{"compound": "intermetallic Zn2GaAl2", "space_group": "P2/m, #10", "method": "DFT-PBEsol", "remark": "doubtful: it relaxed to a cell whose proportions differ from the given one's by over 8%", "wavenumber of the lowest-lying optical phonon at the Brillouin zone centre (negative if imaginary) [cm^-1]": -34.90}
{"compound": "intermetallic Ti2Rh2Co3Ni", "space_group": "Fmmm, #69", "system": "uniaxial strain ε = +2.4% along [001]", "method": "PET-MAD-S 1.6 (machine-learned potential)", "wavenumber of the lowest-lying optical phonon at the Brillouin zone centre (negative if imaginary) [cm^-1]": 75.38}